DFT results

AgZnPO4 [I-4]
functional: r2SCAN
formation energy from the elements: -1.79 eV per atom

Rb2PbCd2Se4 [C2/m]
functional: DD-RSH-CAM
calculated band gap E_g: 2.41 eV